DFT results

According to PET-MAD-S 1.6 (machine-learned potential), monoclinic ordered Zr$_{0.5}$Ti$_{0.5}$PtSi$_2$ (Pm, No. 6) has a formation enthalpy of -0.66 eV per atom.

At the GGA-PBE level, trigonal ZrSiC$_2$ (P3m1, No. 156) shows a formation enthalpy of -0.09 eV per atom.

According to LDA+SOC, Sb (Pm-3m) (remark: doubtful) has a near-Fermi-level density of states (DOS, window half-width ≈ 0.2 eV) of 0.484 states/eV per atom.

At the mBJ level, monoclinic Ga$_2$Al$_2$SiO$_8$ (Cm, No. 8) shows an electron band mass of 0.44 m_0.

At the PW91 level, SnPbGeSi (Pmm2) (+3% biaxial strain in the (001) plane) shows a near-Fermi-level density of states (DOS, window half-width ≈ 0.4 eV) of 0.112 states/eV per atom.

According to GGA-PBEsol, orthorhombic copper scandium tin oxide CuScSn$_2$O$_6$ (Amm2, No. 38) (remark: doubtful: the gap is so narrow that the bands may be crossed or inverted) has a theoretical minimum direct energy gap of 0.117 eV.

According to HSE, cubic sodium oxide Na$_2$O (Pn$\bar{3}$m, No. 224) (fixed Ag$_2$O cell) has a theoretical band-gap energy of 1.96 eV.

According to PET-OMat-S (machine-learned potential), hexagonal tantalum molybdenum nitride Ta$_2$MoN$_3$ (P$\bar{6}$, No. 174) has an arithmetic mean of the Voigt and Reuss shear moduli of 144.3 GPa, a VRH-averaged elastic modulus E of 374.1 GPa, a C$_{11}$ of 471.3 GPa, a C$_{12}$ of 246.3 GPa, a C$_{13}$ of 183.6 GPa and a C$_{33}$ of 590.8 GPa.

At the GGA-PBE level, cubic Pd$_2$SbHg (Fm$\bar{3}$m, No. 225) (remark: doubtful) shows an average Fermi velocity of 7.768 10⁵ m/s.

At the GGA-PBE level, L12 Fe3Pt (Pm-3m) (at 6 GPa) shows a near-Fermi-level density of states (DOS, window half-width ≈ 0.2 eV) of 1.078 states/eV per atom, a spin polarisation of the electronic states near the Fermi level of -53.03 % and a largest single-site spin moment (m$_{max}$) of 2.653 μ_B. In experiments on Fe3Pt (ordered fcc, Pm-3m) at ambient pressure, the ordered moment is 2.7 μB (for Fe).

At the PET-OMat-S (machine-learned potential) level, TiWN2 (P3m1) shows a volume of 12.1 Å3/atom.

According to MACE-MPA-0 (machine-learned potential), tetragonal indium lithium oxide InLiO (P4/mmm, No. 123) (under biaxial strain of +1.5% in the (001) plane) (remark: without LO-TO splitting) has a highest optical phonon frequency at Γ of 362 cm^-1.